Computed values

Compound & Space group & System & Method & Remark & Result \\
\hline
ZnBe3S3Te & R3m, rhombohedral & - & HSE & - & ΔEf -0.88 eV/atom \\
AlSc6N7 & R-3, rhombohedral & - & r²SCAN+rVV10 & - & hole effective mass (harmonic mean over directions) 0.374 m0 \\
TiGeO4 & I-4m2, tetragonal & - & GGA-PBEsol & - & mean atomic volume 11.0 Å³ per atom \\
IrMo2Si3 & P4/mmm, tetragonal & - & MS2 & - & computed Eg 0.00 eV \\
BiOsBa2O6 & R-3, rhombohedral & +0.75% strain applied along the [1-100] axis & r²SCAN & not the ground state & lowest Γ-point phonon frequency excluding acoustic modes (imaginary reported as negative) 50.66 cm-1 \\
Ni2RuW & P4/mmm, tetragonal & - & GGA-PBEsol & - & density of states within about 0.2 eV of the Fermi energy 0.702 states/eV per atom; isotropic shear modulus μ (Hill approximation) 138.3 GPa; VRH-averaged elastic modulus E 358.6 GPa; directionally averaged bare plasma frequency 4.255 eV; ħω_p,ab 4.218 eV; Drude ħω_p (c-axis component) 4.329 eV \\
PbSn4S2Se3 & Imm2, orthorhombic & pressurized to 3 GPa & GGA-PBEsol & - & lowest Γ-point phonon frequency excluding acoustic modes (imaginary reported as negative) 13.43 cm-1 \\
Ga5CuY & P4/mmm, tetragonal & - & r²SCAN & - & density of states within about 0.2 eV of the Fermi energy 0.356 states/eV per atom \\
Mg3HgTe3Se & R3m, rhombohedral & - & r²SCAN & - & CBM effective mass 0.16 m0 \\
CuSi2P3 & Imm2 & -3% biaxial strain in the (100) plane, other dimensions held & r²SCAN & - & average nearest-neighbor distance 2.188 angstrom; distance from copper to the closest atom in its first coordination shell 2.206 angstrom; first-shell Cu bond distance (max.) 2.208 angstrom \\
Pt2TaSe5Te & Cm, monoclinic & - & r²SCAN+D3(BJ) & - & lattice parameter a 13.53 angstrom; b lattice parameter 3.641 angstrom; length of lattice vector c 8.522 angstrom; mass density 8.955 g/cc; average nearest-neighbor distance 2.520 angstrom; β (conventional cell) 104.9 deg \\
Au2BaBP & I4mm, tetragonal & - & r²SCAN & - & computed Eg 0.00 eV \\
La2AsTe & R-3m, rhombohedral & - & SevenNet-l3i5 (machine-learned potential) & - & ΔEf -1.65 eV/atom \\
Al3Cu3Pt2 & P-62m, hexagonal & - & SevenNet-l3i5 (machine-learned potential) & - & bulk modulus 112 GPa \\
titanium monoxide & P-6m2, hexagonal & - & GGA-PBEsol & - & lowest Γ-point phonon frequency excluding acoustic modes (imaginary reported as negative) 464.5 cm-1 \\
lithium tetraselenophosphate & Pmn21, orthorhombic & pressurized to 3 GPa & evGW0@r²SCAN & - & computed Eg 3.66 eV \\